1. hexagonal HfTa2W2B4C3 in P-6m2, (11-20) slab: DFT (PBEsol) specific surface energy 3.60 J m-2